| Compound | Case | Method | Remark | Average surface M–O_4c bond length [Å] | Mean Bader charge qB of μ_4-O at the surface [e] |
|---|---|---|---|---|---|
| Pca2_1 HfO₂ (100) slab in vacuum (6 cation layers) | c as the polar axis, 1 surface oxygen exchanged one-for-one for NH on each side per 25 Å² cell | r²SCAN+rVV10 | not checked against measurements | 2.20 | -1.34 |